Simulation summary

According to r²SCAN, tetragonal Pd12AlSb3 (space group P4/mmm) has a real part of the dielectric function at 633 nm of -3.8 and an imaginary part of the dielectric constant at a wavelength of 633 nm of 34. According to r²SCAN, tetragonal CaY2Ag (space group P4mm) has a real part of the dielectric function at 633 nm of -4.0 and an imaginary part of the dielectric constant at a wavelength of 633 nm of 14. At the r²SCAN level, rhombohedral Mg3Ag2In3 (space group R32) shows a real part of the dielectric function at 633 nm of -22 and an imaginary part of the dielectric constant at a wavelength of 633 nm of 34. At the r²SCAN level, In5Sn6 (space group C2/m) shows a real part of the dielectric function at 633 nm of -32 and an imaginary part of the dielectric constant at a wavelength of 633 nm of 29. According to r²SCAN, monoclinic YC2 (space group C2/m) has a real part of the dielectric function at 633 nm of 1.5 and an imaginary part of the dielectric constant at a wavelength of 633 nm of 9.6. At the r²SCAN level, tetragonal BaAu6Si2 (space group P4/mmm) shows a real part of the dielectric function at 633 nm of 0.17 and an imaginary part of the dielectric constant at a wavelength of 633 nm of 13. At the r²SCAN level, tetragonal Sc4FePd3 (space group P4/mmm) shows a real part of the dielectric function at 633 nm of -5.4 and an imaginary part of the dielectric constant at a wavelength of 633 nm of 9.3. At the r²SCAN level, rhombohedral EuNi5In (space group R-3m) shows a real part of the dielectric function at 633 nm of -8.2 and an imaginary part of the dielectric constant at a wavelength of 633 nm of 21. According to r²SCAN, cubic MnRuPtZn (space group F-43m) has a real part of the dielectric function at 633 nm of -0.64 and an imaginary part of the dielectric constant at a wavelength of 633 nm of 28. At the r²SCAN level, YPdAg (space group I4mm) shows a real part of the dielectric function at 633 nm of -2.4 and an imaginary part of the dielectric constant at a wavelength of 633 nm of 6.0. At the r²SCAN level, monoclinic ZrCu3Si2 (space group C2/m) shows a real part of the dielectric function at 633 nm of 5.2 and an imaginary part of the dielectric constant at a wavelength of 633 nm of 19. According to r²SCAN, hexagonal Na4Pt3 (space group P6/mmm) has a real part of the dielectric function at 633 nm of -5.2 and an imaginary part of the dielectric constant at a wavelength of 633 nm of 7.2.